Calculated properties

Task: estimate the HISS result for an O vacancy with 2 N in place of 2 O beside it near the interface of amorphous HfO2 on amorphous In2O3 (0.0 Å into the amorphous HfO2 from interface 1) (remark: one site in one model; shallow levels aren't counted; the defect moves or rebonds away from this site; includes a wider rearrangement of the stack).
Answer: stable charge with the Fermi level at the VBM of amorphous In2O3 4 e and stable charge with the Fermi level at the CBM of amorphous In2O3 3 e